With DFT-HSE06, we obtain for Bi3OsO7 (P2_1) a calculated smallest direct band-gap energy Eg,dir of 1.87 eV.
Calculations on TiIn2Sn (Pbam) with DFT-r2SCAN yield a signed distance to the hull of all other phases (positive above) of 15 meV/atom, a cohesive energy Ec of 3.38 eV atom⁻¹ and an electronic DOS g(EF) of 0.38 per eV per atom.
With r²SCAN+rVV10, we obtain for ZnGa2As2 (P3m1) an enthalpy of formation of -0.33 eV atom⁻¹.
Calculations on TiV2O6 (P4_2/m) with r²SCAN+U yield an incompressibility of 205 GPa.
With r²SCAN+DMFT at 600 K with J = 0.44 eV and a fixed double counting, we obtain for Heusler Co2TiSn (Fm-3m) (j: 0.44, double counting: fixed, bands: r2scan, kelvin: 600) a magnetic-ion contribution to the states at the poorer edge of the DMFT gap (0 if there is no gap or a wide band sets it) of 0.00 %.
With PBEsol+DMFT at 600 K, paramagnetic, we obtain for YNb2O6 (Pnma) (double counting: following, bands: pbesol, kelvin: 600) an energy gap from paramagnetic DMFT of 0.0 eV, a DFT+DMFT mass enhancement factor of 1.50, a coefficient of the T-linear electronic heat capacity per formula unit in DMFT of 27.2 mJ/(mol K²), a largest long-lived local moment along one axis in paramagnetic DMFT of 0.30 μ_B and a largest DMFT instantaneous local moment m_inst along the spin quantisation axis of 1.41 μ_B.
With DFT-r2SCAN, we obtain for Y3ScSi3 (Pnma) an enthalpy of formation of -0.84 eV atom⁻¹.
Calculations on the (311) surface of MgMnNi4 (F-43m) with DFT-r2SCAN yield a surface formation energy of 1.95 J/m^2.